DFT results

With DFT-PBEsol, we obtain for SrCd3S4 (P4/mmm) a G_VRH of 33.54 GPa, a VRH Young's modulus of 86.67 GPa, a C11 of 106.0 GPa, a C12 of 52.49 GPa, a C13 of 42.76 GPa and a C33 of 139.9 GPa. With PET-OMat-S (machine-learned potential), we obtain for CoAu2AgIn (P3m1) a G_VRH of 15.56 GPa, a VRH Young's modulus of 44.14 GPa, a C11 of 114.7 GPa, a C12 of 93.60 GPa, a C13 of 64.01 GPa and a C33 of 135.7 GPa. Calculations on Ir3NiSi2 (P-4m2) with PET-OMat-S (machine-learned potential) yield a G_VRH of 61.82 GPa, a VRH Young's modulus of 169.9 GPa, a C11 of 299.6 GPa, a C12 of 223.8 GPa, a C13 of 148.8 GPa and a C33 of 381.9 GPa. Calculations on KLaTi2O6 (C2/m) with SevenNet-0 (machine-learned potential) yield a G_VRH of 34.61 GPa, a VRH Young's modulus of 92.23 GPa, a Poisson's ratio νH in the Hill approximation of 0.333, an isotropic aggregate VP of 6.226 km s⁻¹, a vt (polycrystal) of 3.119 km s⁻¹ and a Debye temperature (elastic) of 403.0 K. With DFT-PBEsol, we obtain for RbInO2 (R3m) a G_VRH of 41.74 GPa, a VRH Young's modulus of 108.8 GPa, a C11 of 176.2 GPa, a C12 of 70.55 GPa and a C13 of 37.91 GPa. Calculations on GaAl2B2As5 (R3m) with DFT-PBEsol yield a G_VRH of 52.07 GPa, a VRH Young's modulus of 130.0 GPa, a C11 of 155.2 GPa, a C12 of 45.64 GPa and a C13 of 43.64 GPa. With MACE-MPA-0 (machine-learned potential), we obtain for V6Mo3Al2Zn (Immm) a G_VRH of 63.42 GPa, a VRH Young's modulus of 170.5 GPa, a largest normal-mode wavenumber at the simulation cell's Brillouin-zone center of 330.2 cm⁻¹, an energy relative to the composition-weighted average of V2MoAl and V2MoZn in their Fm-3m forms of -2.121 meV per atom, a Poisson's ratio νH in the Hill approximation of 0.344 and an isotropic aggregate VP of 6.171 km s⁻¹. With PET-OMat-S (machine-learned potential), we obtain for GaAlNAs (P222_1) a G_VRH of 53.93 GPa, a VRH Young's modulus of 136.1 GPa, a Poisson's ratio νH in the Hill approximation of 0.262, a hardness (Vickers, empirical estimate) of 8.143 GPa, an isotropic aggregate VP of 5.997 km s⁻¹ and a vt (polycrystal) of 3.408 km s⁻¹. With PET-OMat-S (machine-learned potential), we obtain for Rh2NiGe (P4/mmm) a G_VRH of 74.63 GPa, a VRH Young's modulus of 199.9 GPa, a C11 of 294.8 GPa, a C12 of 138.4 GPa, a C13 of 186.8 GPa and a C33 of 249.1 GPa. With PET-OMAD-S (machine-learned potential), we obtain for ordered TaGe0.5Si1.5 (P4/nmm) a G_VRH of 105.0 GPa, a VRH Young's modulus of 260.8 GPa, a C11 of 327.7 GPa, a C12 of 49.40 GPa, a C13 of 108.7 GPa and a C33 of 331.2 GPa. With hybrid DFT (HSE06), we obtain for SnSi2Ge2O9 (C2) a G_VRH of 50.30 GPa, a VRH Young's modulus of 130.6 GPa, a largest normal-mode wavenumber at the simulation cell's Brillouin-zone center of 1096 cm⁻¹, an energy relative to the composition-weighted average of SnGe4O9 and SnSi4O9 in their C2 forms of -15.31 meV per atom, a Poisson's ratio νH in the Hill approximation of 0.298 and an isotropic aggregate VP of 6.185 km s⁻¹. With PET-OMAD-S (machine-learned potential), we obtain for beta-silver selenide a G_VRH of 16.16 GPa, a VRH Young's modulus of 45.22 GPa, a Poisson's ratio νH in the Hill approximation of 0.399, an isotropic aggregate VP of 3.344 km s⁻¹, a vt (polycrystal) of 1.370 km s⁻¹ and a Debye temperature (elastic) of 173.2 K. In the lab, it shows a Debye temperature of 141 K (298 K). With SevenNet-l3i5 (machine-learned potential), we obtain for Zn2SnSiSbAs3 (P1) a G_VRH of 18.12 GPa, a VRH Young's modulus of 48.84 GPa, a Poisson's ratio νH in the Hill approximation of 0.348, an isotropic aggregate VP of 3.932 km s⁻¹, a vt (polycrystal) of 1.900 km s⁻¹ and a Debye temperature (elastic) of 215.2 K. Calculations on In2Ga3AsSb4 (R3m) with DFT-PBEsol yield a G_VRH of 25.87 GPa, a VRH Young's modulus of 66.14 GPa, a C11 of 87.14 GPa, a C12 of 32.76 GPa, a C13 of 27.87 GPa and a C33 of 95.89 GPa. With DFT-PBEsol, we obtain for Zn2Hg2SSeTe2 (Cmm2) a G_VRH of 18.26 GPa, a VRH Young's modulus of 49.09 GPa, a Poisson's ratio νH in the Hill approximation of 0.345, an isotropic aggregate VP of 3.355 km s⁻¹, a vt (polycrystal) of 1.634 km s⁻¹ and a Debye temperature (elastic) of 181.6 K. Calculations on PbSWO6 (P3) with DFT (r2SCAN) yield a G_VRH of 24.52 GPa, a VRH Young's modulus of 62.73 GPa, a C11 of 99.93 GPa, a C12 of 41.92 GPa and a C13 of 33.41 GPa. Calculations on ZnHg5Se4Te2 (P3m1) with optPBE-vdW yield a G_VRH of 10.59 GPa, a VRH Young's modulus of 29.12 GPa, a C11 of 51.07 GPa, a C12 of 34.26 GPa, a C13 of 27.40 GPa and a C33 of 69.57 GPa. Calculations on ScBiO2I2 (P4mm) with SevenNet-l3i5+D3(BJ) (machine-learned potential) yield a G_VRH of 14.70 GPa, a VRH Young's modulus of 38.77 GPa, a C11 of 110.1 GPa, a C12 of 43.80 GPa, a C13 of 13.79 GPa and a C33 of 31.45 GPa. With DFT-PBEsol, we obtain for MgZnHgO3 (P2/m) a G_VRH of 27.83 GPa, a VRH Young's modulus of 77.96 GPa, a largest normal-mode wavenumber at the simulation cell's Brillouin-zone center of 675.5 cm⁻¹, an energy relative to the composition-weighted average of Zn2HgO3 and Mg2HgO3 in their R-3m forms of -3.434 meV per atom, a Poisson's ratio νH in the Hill approximation of 0.401 and an isotropic aggregate VP of 4.611 km s⁻¹. Calculations on ScPd2Mg2 (P-3m1) with PET-OMAD-S (machine-learned potential) yield a G_VRH of 29.81 GPa, a VRH Young's modulus of 79.55 GPa, a C11 of 122.5 GPa, a C12 of 65.80 GPa, a C13 of 56.27 GPa and a C33 of 118.8 GPa. With PET-MAD-S 1.6 (machine-learned potential), we obtain for CsCaAt3 (P6_3/mmc) a G_VRH of 6.24 GPa, a VRH Young's modulus of 15.34 GPa, a C11 of 19.93 GPa, a C12 of 5.20 GPa, a C13 of 2.91 GPa and a C33 of 22.87 GPa. With PET-OMat-S (machine-learned potential), we obtain for TaRhCo4 (F-43m) a G_VRH of 82.59 GPa, a VRH Young's modulus of 218.4 GPa, a C11 of 312.1 GPa, a C12 of 151.2 GPa, a C44 of 84.08 GPa and a Poisson's ratio νH in the Hill approximation of 0.322. With PET-OMAD-S (machine-learned potential), we obtain for ullmannite-type IrSbSe (P213) a G_VRH of 76.71 GPa, a VRH Young's modulus of 193.2 GPa, a C11 of 261.8 GPa, a C12 of 69.84 GPa, a C44 of 66.01 GPa and a Poisson's ratio νH in the Hill approximation of 0.259. With PET-OMAD-S (machine-learned potential), we obtain for BaCuZnIn (R3m) a G_VRH of 13.69 GPa, a VRH Young's modulus of 37.17 GPa, a C11 of 73.81 GPa, a C12 of 41.11 GPa, a C13 of 25.42 GPa and a C33 of 64.37 GPa.